Computed values

Q: What does DFT-PBEsol give for W₄CuGa (I422, tetragonal)?
A: The elastic constant C33 is 380.9 GPa, the elastic constant C44 is 100.3 GPa, the Voigt-Reuss-Hill Poisson ratio ν_VRH is 0.356, the longitudinal sound velocity vl (polycrystalline) is 4.824 km s⁻¹, the vt (polycrystal) is 2.281 km s⁻¹ and the ΘD (elastic) is 312.4 K.

Task: estimate the DFT-PBEsol result for V₂WNb₂ (R3̄m, rhombohedral).
Answer: elastic constant C33 257.3 GPa, elastic constant C44 60.23 GPa, isotropically averaged Drude plasma energy 6.258 eV, ωp (basal plane) 6.164 eV, intraband plasma energy for polarisation parallel to the c axis 6.444 eV and bulk resistivity × MFP, directional mean 5.849 10⁻¹⁶ Ω m²

Task: estimate the DFT-PBEsol result for LaIrIn₃ (I4mm, tetragonal).
Answer: elastic constant C33 106.5 GPa, elastic constant C44 24.51 GPa, Voigt-Reuss-Hill Poisson ratio ν_VRH 0.374, longitudinal sound velocity vl (polycrystalline) 3.410 km s⁻¹, vt (polycrystal) 1.528 km s⁻¹ and ΘD (elastic) 178.2 K

Task: estimate the HISS result for AgCuF₆ (R3̄, rhombohedral).
Answer: elastic constant C33 97.67 GPa, elastic constant C44 56.85 GPa, maximum atom-resolved spin moment 1.328 μ_B, Voigt-Reuss-Hill Poisson ratio ν_VRH 0.093, longitudinal sound velocity vl (polycrystalline) 4.084 km s⁻¹ and vt (polycrystal) 2.736 km s⁻¹

Q: What does DFT-PBEsol give for GaAlPAs (R3m)?
A: The elastic constant C33 is 156.5 GPa, the elastic constant C44 is 39.68 GPa, the Voigt-Reuss-Hill Poisson ratio ν_VRH is 0.257, the empirical Vickers hardness estimate is 6.798 GPa, the longitudinal sound velocity vl (polycrystalline) is 5.929 km s⁻¹ and the vt (polycrystal) is 3.393 km s⁻¹.

Q: What does DFT-PBEsol give for RbNaTe (P4/nmm)?
A: The elastic constant C33 is 25.88 GPa, the elastic constant C44 is 8.23 GPa, the Voigt-Reuss-Hill Poisson ratio ν_VRH is 0.277, the longitudinal sound velocity vl (polycrystalline) is 2.854 km s⁻¹, the vt (polycrystal) is 1.586 km s⁻¹ and the ΘD (elastic) is 158.6 K.

Task: estimate the DFT-PBEsol result for B₃N₂P (I4̄m2, tetragonal).
Answer: elastic constant C33 566.8 GPa, elastic constant C44 291.6 GPa, Voigt-Reuss-Hill Poisson ratio ν_VRH 0.148, empirical Vickers hardness estimate 38.10 GPa, longitudinal sound velocity vl (polycrystalline) 13.54 km s⁻¹ and vt (polycrystal) 8.706 km s⁻¹

Task: estimate the DFT-PBEsol result for BaSrCu₂As₂ (P3̄m1, trigonal).
Answer: elastic constant C33 85.65 GPa, elastic constant C44 37.77 GPa, Voigt-Reuss-Hill Poisson ratio ν_VRH 0.233, longitudinal sound velocity vl (polycrystalline) 4.375 km s⁻¹, vt (polycrystal) 2.581 km s⁻¹ and ΘD (elastic) 299.9 K

Task: estimate the DFT-PBEsol result for CsAgSeF₆ (P312, trigonal).
Answer: elastic constant C33 20.46 GPa, elastic constant C44 8.58 GPa, Voigt-Reuss-Hill Poisson ratio ν_VRH 0.370, longitudinal sound velocity vl (polycrystalline) 2.781 km s⁻¹, vt (polycrystal) 1.262 km s⁻¹ and ΘD (elastic) 153.2 K

Q: What does DFT-PBEsol give for BaAl₂AgGe (I4mm, tetragonal)?
A: The elastic constant C33 is 97.50 GPa, the elastic constant C44 is 51.14 GPa, the isotropically averaged Drude plasma energy is 3.648 eV, the ωp (basal plane) is 4.346 eV, the intraband plasma energy for polarisation parallel to the c axis is 1.462 eV and the bulk resistivity × MFP, directional mean is 26.26 10⁻¹⁶ Ω m².

Task: estimate the DFT-PBEsol result for Ru₄Al₃Ge (P4/mmm, tetragonal).
Answer: elastic constant C33 360.9 GPa, elastic constant C44 93.85 GPa, Voigt-Reuss-Hill Poisson ratio ν_VRH 0.302, longitudinal sound velocity vl (polycrystalline) 6.425 km s⁻¹, vt (polycrystal) 3.424 km s⁻¹ and ΘD (elastic) 481.5 K

Task: estimate the DFT-PBEsol result for HfTiC₂ (P4/mmm, tetragonal).
Answer: elastic constant C33 552.5 GPa, elastic constant C44 168.9 GPa, Voigt-Reuss-Hill Poisson ratio ν_VRH 0.206, longitudinal sound velocity vl (polycrystalline) 7.351 km s⁻¹, vt (polycrystal) 4.475 km s⁻¹ and ΘD (elastic) 658.5 K

Q: What does hybrid DFT (HSE06) give for HfCuP (P6̄m2, hexagonal)?
A: The elastic constant C33 is 234.5 GPa, the elastic constant C44 is 112.1 GPa, the Voigt-Reuss-Hill Poisson ratio ν_VRH is 0.282, the longitudinal sound velocity vl (polycrystalline) is 5.281 km s⁻¹, the vt (polycrystal) is 2.908 km s⁻¹ and the ΘD (elastic) is 392.9 K.

Q: What does DFT-PBEsol give for MoPd3 (P63/mmc)?
A: The elastic constant C33 is 418.4 GPa, the elastic constant C44 is 73.17 GPa, the Voigt-Reuss-Hill Poisson ratio ν_VRH is 0.325, the longitudinal sound velocity vl (polycrystalline) is 5.550 km s⁻¹, the vt (polycrystal) is 2.825 km s⁻¹ and the ΘD (elastic) is 385.9 K.

Task: estimate the DFT-PBEsol result for NiCuTe (P4/nmm, tetragonal).
Answer: elastic constant C33 197.7 GPa, elastic constant C44 40.47 GPa, isotropically averaged Drude plasma energy 4.584 eV, ωp (basal plane) 4.686 eV, intraband plasma energy for polarisation parallel to the c axis 4.372 eV and bulk resistivity × MFP, directional mean 12.15 10⁻¹⁶ Ω m²

Task: estimate the DFT-PBEsol result for IrTiCu₆ (P4/mmm, tetragonal).
Answer: elastic constant C33 198.7 GPa, elastic constant C44 87.11 GPa, Voigt-Reuss-Hill Poisson ratio ν_VRH 0.383, longitudinal sound velocity vl (polycrystalline) 4.825 km s⁻¹, vt (polycrystal) 2.101 km s⁻¹ and ΘD (elastic) 305.5 K